DFT results

r2SCAN predicts that hexagonal Ba$_2$LaAg$_6$ in P6/mmm has a resistivity × MFP, worst axis of 28.0 ×10⁻¹⁶ Ω m².
r2SCAN gives tetragonal TaPd$_5$Ag$_2$ in I4/mmm a resistivity × MFP, worst axis of 24.0 ×10⁻¹⁶ Ω m².
r2SCAN gives tetragonal LaTaRu$_2$ in P4/mmm a resistivity × MFP, worst axis of 11.5 ×10⁻¹⁶ Ω m².
r2SCAN predicts that tetragonal Y$_2$MgPt$_3$Ga$_4$ in P$\bar{4}$m2 has a resistivity × MFP, worst axis of 38.6 ×10⁻¹⁶ Ω m².
r2SCAN gives tetragonal ScPd$_4$Ag$_3$ in I4/mmm a resistivity × MFP, worst axis of 20.7 ×10⁻¹⁶ Ω m².
r2SCAN gives monoclinic BaAu$_{11}$Zn in C2/m a resistivity × MFP, worst axis of 20.1 ×10⁻¹⁶ Ω m².
r2SCAN gives hexagonal SrPdSn in P$\bar{6}$2m a resistivity × MFP, worst axis of 23.1 ×10⁻¹⁶ Ω m².
r2SCAN gives Ti2WGa in P4/mmm a resistivity × MFP, worst axis of 17.6 ×10⁻¹⁶ Ω m².
r2SCAN predicts that CeCo2Ge2 in I4/mmm, tetragonal has a resistivity × MFP, worst axis of 16.0 ×10⁻¹⁶ Ω m² and a current spin polarization of 75 %.
r2SCAN predicts that tetragonal BaFeIrP$_2$ in I$\bar{4}$m2 has a resistivity × MFP, worst axis of 38.5 ×10⁻¹⁶ Ω m².
r2SCAN gives monoclinic Sc$_3$FeAg in P2$_1$/m a resistivity × MFP, worst axis of 45.4 ×10⁻¹⁶ Ω m² and a current spin polarization of 26 %.
r2SCAN predicts that tetragonal MgNi$_2$RuC in P4/mmm has a resistivity × MFP, worst axis of 98.3 ×10⁻¹⁶ Ω m².
r2SCAN predicts that monoclinic Co$_2$Al$_9$ in P2$_1$/c has a resistivity × MFP, worst axis of 38.9 ×10⁻¹⁶ Ω m².
r2SCAN predicts that SrY2Ga2 in P4/mbm has a resistivity × MFP, worst axis of 78.8 ×10⁻¹⁶ Ω m².
r2SCAN gives Rh2Te in Pnma a resistivity × MFP, worst axis of 78.4 ×10⁻¹⁶ Ω m².
r2SCAN predicts that SrAu4As2 in P42/mnm has a resistivity × MFP, worst axis of 33.3 ×10⁻¹⁶ Ω m².
r2SCAN gives orthorhombic PtGa$_3$ in Cmcm a resistivity × MFP, worst axis of 19.4 ×10⁻¹⁶ Ω m².
r2SCAN gives Ti4C3N in R-3m a resistivity × MFP, worst axis of 26.8 ×10⁻¹⁶ Ω m².
r2SCAN predicts that rhombohedral Rh$_3$Pd$_2$ in R$\bar{3}$m has a resistivity × MFP, worst axis of 8.33 ×10⁻¹⁶ Ω m².
r2SCAN predicts that tetragonal MnIr$_2$Pt in P4/mmm has a resistivity × MFP, worst axis of 10.5 ×10⁻¹⁶ Ω m².
r2SCAN gives Ca2Pt2Ge in Fdd2 a resistivity × MFP, worst axis of 57.6 ×10⁻¹⁶ Ω m².
r2SCAN predicts that hexagonal Ti$_2$Ta$_3$Ge$_3$ in P6$_3$/mcm has a resistivity × MFP, worst axis of 25.3 ×10⁻¹⁶ Ω m².
r2SCAN+rVV10 gives tetragonal AuSn$_4$Te$_5$ in I4/mmm a resistivity × MFP, worst axis of 34.5 ×10⁻¹⁶ Ω m².
r2SCAN predicts that NiSnP in P21/c has a resistivity × MFP, worst axis of 78.5 ×10⁻¹⁶ Ω m².
r2SCAN gives tetragonal Y$_2$Mn$_3$FeGe$_4$ in P$\bar{4}$m2 a resistivity × MFP, worst axis of 49.4 ×10⁻¹⁶ Ω m² and a current spin polarization of 22 %.
r2SCAN predicts that tetragonal Zr$_5$Mn$_4$Rh in P4/mmm has a resistivity × MFP, worst axis of 173 ×10⁻¹⁶ Ω m².
r2SCAN predicts that orthorhombic TaVMo$_2$B$_4$ in Amm2 has a resistivity × MFP, worst axis of 11.1 ×10⁻¹⁶ Ω m².
r2SCAN predicts that tetragonal SrNiIn$_6$ in P4/mmm has a resistivity × MFP, worst axis of 24.7 ×10⁻¹⁶ Ω m².
r2SCAN predicts that tetragonal YSc$_3$Mg$_2$ in P4/mmm has a resistivity × MFP, worst axis of 28.0 ×10⁻¹⁶ Ω m².
r2SCAN+U predicts that LiPbMnCl6 in P-31c has a resistivity × MFP, worst axis of 147 ×10⁻¹⁶ Ω m² and a current spin polarization of 100 %.
r2SCAN gives orthorhombic Ca$_3$InAl in Cmcm a resistivity × MFP, worst axis of 18.9 ×10⁻¹⁶ Ω m².
r2SCAN predicts that monoclinic Pt$_2$Cu$_5$ in C2/m has a resistivity × MFP, worst axis of 12.7 ×10⁻¹⁶ Ω m².